First-principles data

Within PET-OMat-S (machine-learned potential), tetragonal BeCN2 in #119 (+2% [001] uniaxial strain) (remark: without LO-TO splitting) is found to have a highest phonon wavenumber at q = 0 (without LO–TO splitting) of 2114 cm⁻¹.
trigonal Pt5S3Se5Te2 in #156 ((0001) biaxial strain, ε = -3%) was studied in r2SCAN+D3(BJ), where its strain along the (0001) plane normal equals 6.291 %.
Within PET-MAD-S 1.6 (machine-learned potential), rhombohedral TiSn3S8 in #166 (remark: without LO-TO splitting) is found to have a highest phonon wavenumber at q = 0 (without LO–TO splitting) of 345 cm⁻¹.
Within r2SCAN meta-GGA, Tl3OI in Pm-3m is found to have a heat of formation of -0.52 eV atom⁻¹.
Within r2SCAN meta-GGA, cubic MgCaScIn in #216 is found to have a heat of formation of -0.32 eV atom⁻¹.
Within PET-OMAD-S (machine-learned potential), hexagonal InGaBP3 in #186 ((0001) biaxial strain, ε = -2%) (remark: without LO-TO splitting) is found to have a highest phonon wavenumber at q = 0 (without LO–TO splitting) of 687 cm⁻¹.
Ba4CaTe5 in I4/mmm was studied in HLE16, where its theoretical E_g equals 2.73 eV.
Within r2SCAN meta-GGA, cubic TiNbMoCu in #216 ((001) biaxial strain, ε = +1%) is found to have a volume per atom of 15.6 Å3/atom.